Task: estimate the r2SCAN meta-GGA result for orthorhombic Y3Pd5Al (Imma).
Answer: shortest Pd–Al distance 2.47 Å and shortest Y–Pd distance 2.85 Å

Q: What does r2SCAN meta-GGA give for Y3Mg3Ir2Ag (P-62m)?
A: The shortest Mg–Ag distance is 2.75 Å, the shortest Mg–Ir distance is 2.81 Å and the shortest Y–Ir distance is 3.00 Å.

Task: estimate the r2SCAN meta-GGA result for tetragonal NaRh2SiP (I4mm).
Answer: shortest Rh–P distance 2.34 Å, shortest Rh–Si distance 2.37 Å and shortest Na–P distance 3.07 Å

Task: estimate the r2SCAN meta-GGA result for orthorhombic AgPdGaO4 (Imma).
Answer: shortest Ga–O distance 1.99 Å, shortest Pd–O distance 2.04 Å and shortest Ag–O distance 2.18 Å

Task: estimate the r²SCAN+rVV10 result for SrRhSb2 (Cmcm).
Answer: shortest Rh–Sb distance 2.57 Å and shortest Sr–Sb distance 3.45 Å

Task: estimate the r²SCAN+U+rVV10 result for monoclinic AlCrCl6 (C2).
Answer: shortest Al–Cl distance 2.32 Å and shortest Cr–Cl distance 2.35 Å

Task: estimate the r²SCAN+rVV10 result for monoclinic CoTeSe2 (P2_1/m).
Answer: shortest Co–Se distance 2.35 Å and dNN(Te–Te) 2.77 Å

Task: estimate the r2SCAN meta-GGA result for tetragonal HfNbZn6 (P4/mmm).
Answer: shortest Nb–Zn distance 2.76 Å, dNN(Zn–Zn) 2.76 Å and shortest Hf–Zn distance 2.79 Å

Task: estimate the r2SCAN meta-GGA result for rhombohedral Sc8CSe3S3 (R-3m).
Answer: shortest Sc–C distance 2.31 Å, shortest Sc–S distance 2.53 Å and shortest Sc–Se distance 2.72 Å

Task: estimate the r2SCAN meta-GGA result for Ca2Rh3P3 (Immm).
Answer: dNN(P–P) 2.27 Å, shortest Rh–P distance 2.29 Å, shortest Ca–Rh distance 2.98 Å and shortest Ca–P distance 3.01 Å

Q: What does r2SCAN meta-GGA give for B2 ZrCo (Pm-3m)?
A: The shortest Zr–Co distance is 2.78 Å.

Q: What does r2SCAN meta-GGA give for tetragonal HfTiNbPt (P4mm)?
A: The shortest Ti–Nb distance is 2.80 Å, the shortest Ti–Pt distance is 2.80 Å and the shortest Hf–Pt distance is 2.84 Å.

Q: What does r2SCAN meta-GGA give for monoclinic Sr2CeTcO6 (P2_1/c)?
A: The shortest Tc–O distance is 2.02 Å, the shortest Ce–O distance is 2.23 Å and the shortest Sr–O distance is 2.53 Å.

Q: What does r²SCAN+rVV10 give for tetragonal KNaCeBr6 (P4_2nm)?
A: The shortest Ce–Br distance is 2.78 Å, the shortest Na–Br distance is 2.94 Å and the shortest K–Br distance is 3.13 Å.

Task: estimate the r2SCAN meta-GGA result for tetragonal HfTa2N (P4/nmm).
Answer: shortest Ta–N distance 2.13 Å, shortest Hf–N distance 2.18 Å and dNN(Ta–Ta) 2.80 Å

Task: estimate the r2SCAN meta-GGA result for triclinic Bi6ZnO4(AsO4)4 (P1).
Answer: shortest As–O distance 1.68 Å, shortest Zn–O distance 2.00 Å and shortest Bi–O distance 2.09 Å

Task: estimate the r2SCAN meta-GGA result for Mg2Rh3Ga2 (C2/m).
Answer: shortest Rh–Ga distance 2.47 Å and shortest Mg–Rh distance 2.66 Å

Q: What does r²SCAN+rVV10 give for C14H14IN3O2 (P-1)?
A: The shortest C–H distance is 1.08 Å, the dNN(C–C) is 1.21 Å, the dNN(N–N) is 1.30 Å, the shortest C–N distance is 1.35 Å, the shortest C–O distance is 1.36 Å and the shortest C–I distance is 2.06 Å.

Q: What does r2SCAN meta-GGA give for Ti3TaSn2C2 (P3m1)?
A: The shortest Ti–C distance is 2.14 Å, the shortest Ta–C distance is 2.20 Å and the shortest Ti–Sn distance is 2.94 Å.

Q: What does r2SCAN meta-GGA give for NaCa2PuO6 (P21/c)?
A: The shortest Pu–O distance is 1.98 Å, the shortest Na–O distance is 2.27 Å and the shortest Ca–O distance is 2.33 Å.

Q: What does r²SCAN+rVV10 give for FeNbTe5 (P21/m)?
A: The shortest Fe–Te distance is 2.63 Å, the dNN(Te–Te) is 2.81 Å and the shortest Nb–Te distance is 2.85 Å.

Task: estimate the r2SCAN meta-GGA result for orthorhombic V3Ru (Cmcm).
Answer: dNN(V–V) 2.54 Å and shortest V–Ru distance 2.55 Å

Task: estimate the r2SCAN meta-GGA result for hexagonal Sc10Sn3Bi3 (P-62m).
Answer: shortest Sc–Sn distance 2.90 Å, shortest Sc–Bi distance 2.92 Å and dNN(Sc–Sc) 2.95 Å

Q: What does r2SCAN meta-GGA give for hexagonal Ti5Pt3 (P6_3/mcm)?
A: The dNN(Ti–Ti) is 2.48 Å and the shortest Ti–Pt distance is 2.69 Å.

Q: What does r2SCAN meta-GGA give for monoclinic PZT 50/50 (Pb2ZrTiO6) (Pm)?
A: The shortest Ti–O distance is 1.74 Å, the shortest Zr–O distance is 1.95 Å and the shortest Pb–O distance is 2.41 Å.

Task: estimate the r2SCAN meta-GGA result for rhombohedral NaLi2RuF6 (R3).
Answer: shortest Li–F distance 1.89 Å, shortest Ru–F distance 1.99 Å and shortest Na–F distance 2.19 Å

Q: What does r²SCAN+rVV10 give for orthorhombic NaAgSrI4 (Imma)?
A: The shortest Ag–I distance is 2.80 Å, the shortest Na–I distance is 3.17 Å and the shortest Sr–I distance is 3.25 Å.

Q: What does r2SCAN meta-GGA give for cubic TlCu6O8I (Fm-3m)?
A: The shortest Cu–O distance is 1.92 Å, the shortest Tl–O distance is 2.32 Å and the shortest Cu–I distance is 3.26 Å.

Task: estimate the r²SCAN+rVV10 result for PbSb4S7 (P21/m).
Answer: shortest Sb–S distance 2.42 Å and shortest Pb–S distance 2.81 Å

Task: estimate the r2SCAN meta-GGA result for Zn2InAl2 (I4/mmm).
Answer: dNN(Zn–Zn) 2.42 Å, shortest Zn–Al distance 2.60 Å and shortest Zn–In distance 3.06 Å

Q: What does r2SCAN meta-GGA give for monoclinic PmYU2P4 (P2/m)?
A: The shortest U–P distance is 2.83 Å, the shortest Y–P distance is 2.86 Å and the shortest Pm–P distance is 2.90 Å.

Q: What does r²SCAN+rVV10 give for tetragonal MgAl2Te4 (P-42m)?
A: The shortest Al–Te distance is 2.64 Å and the shortest Mg–Te distance is 2.77 Å.